1. InGa3S4 in P3m1, substitutional Te on the S site (site 2 of 4), 1 in 16: rev-vdW-DF2 computed widest gap near the Fermi level 0.978 eV, computed gap between filled and empty levels 0.978 eV
2. Zr2PdZn, (110) slab, about 10 Å thick: PBEsol work function 4.3 eV
3. Cd2Zn3S5 in R3m, (11-20) surface, 7.9 Å film: PBE electron affinity 4.1 eV
4. FeNiB2 in Amm2, (010) surface plane, 7.1 Å film: PBEsol surface energy 3.3 J/m2
5. Ga2TeSe in P-3m1, sheet, 2 layers: HSE06@PBE ionization energy 5.3 eV
6. Y2Sc2Si2O9F in P1, middle pair: revPBE computed widest gap near the Fermi level 4.151 eV, computed gap between filled and empty levels 0.208 eV
7. Y2Al3SnSi in Cm, (010) surface plane, 4.1 Å film: r2SCAN density of states within about 0.2 eV of the Fermi level 0.519 states/eV per atom
8. W3MoS6Se2 in Pm, substitutional Br on the S site (site 5 of 6), 1 in 12: PET-OMat-S+D3(BJ) (machine-learned potential) substitution energy 1.1 eV